Calculated properties

We ran r2SCAN on Ni2PdIrO8 [Cmm2, #35] and found that its volume is 10 Å³/atom.

When AgAlSiO4 [R3c, #161] is calculated with HSE06, the energy of formation is -2.4 eV/atom.

We ran r²SCAN+rVV10 on CaBiN [Pbcm, #57] and found that its bulk modulus is 47 GPa.

When CaPbS2 [Cmmm] is calculated with r²SCAN+rVV10, the shear modulus is 36 GPa and the Young's modulus is 91 GPa.

We ran r2SCAN on ordered In1.5Al0.5O3 [Ia-3, #206] and found that its net moment is 0.0 μB/atom.

We ran HSE06 on Na6HgTe3 [I4/mmm, #139] and found that its calculated band gap is 1.7 eV.

We ran r2SCAN on Zr2Mo3C5 [P63/mmc, #194] and found that its density is 7.88 g/cm³, its energy above competing phases is 55 meV/atom, its cohesive energy is 7.07 eV/atom and its states at Fermi level is 0.25 per eV per atom.

We ran HSE06 on Gd6O(CO3)6(OH)4 [P3, #143] and found that its calculated least direct gap is 5.85 eV.

When Y3Ge5 [Fdd2] is calculated with r2SCAN, the shear modulus is 47 GPa and the Young's modulus is 116 GPa.

When Hf4In2C3 [P-3m1, #164] is calculated with r²SCAN+rVV10, the volume is 16 Å³/atom.

We ran r2SCAN on Be2GeSiP4 [I-4, #82] and found that its net moment is 0.0 μB/atom.

We ran r²SCAN+rVV10 on a neutral O vacancy in La2MgSnO6 [P21/c] (O-rich) and found that its defect formation energy is 5.2 eV.